With DFT (r2SCAN), we obtain for the (211) surface of A15 Zr3Sn (Pm-3n) (ending in Zr over ZrSn) a work function Φ of 3.6 eV.
With DFT (r2SCAN), we obtain for the (101) surface of BaNiSn2Ge (I4mm) (ending in half a plane of Ba over Sn and Ni) a work function Φ of 2.7 eV.
Calculations on the (101) surface of Sr2CoOsO6 (I4/m) (ending in O over SrO, O and Os) with DFT (r2SCAN) yield a work function Φ of 3.8 eV.
Calculations on the α-Cr5Al8 (11-20) surface (Al termination above Cr2Al3) with DFT (r2SCAN) yield a work function Φ of 4.4 eV.